DFT results

At the r2SCAN+D3(BJ) level, TaW2S6 [Cm, monoclinic] (+1.6% [010] uniaxial strain) shows a first-shell Ta bond distance (max.) of 2.463 Å and an average transverse strain of -0.286 %.